We ran DFT-r2SCAN on monoclinic Mg5ZnO6 (#12) and found that its shortest distance between two atoms is 2.080 Å.

We ran DFT-PBE on monoclinic sodium cuprate(III) (NaCuO2) (#12) and found that its shortest distance between two atoms is 1.857 Å.

When monoclinic HfWNi4 (#12) is calculated with DFT-PBEsol, the shortest distance between two atoms is 2.459 Å.

When monoclinic Cu3In2AlO6 (#12) is calculated with DFT-PBEsol, the shortest distance between two atoms is 1.824 Å.

When monoclinic W3Mo2 (#12) is calculated with DFT-PBEsol, the shortest distance between two atoms is 2.716 Å.

We ran DFT-PBE on monoclinic aluminum tantalate (AlTaO4) (#13) and found that its shortest distance between two atoms is 1.911 Å.

When monoclinic NbTe2 (C2/m) is calculated with DFT-PBEsol, the shortest distance between two atoms is 2.665 Å.

We ran DFT-PBE on monoclinic Ni2PAsS2 (#4) and found that its shortest distance between two atoms is 2.173 Å.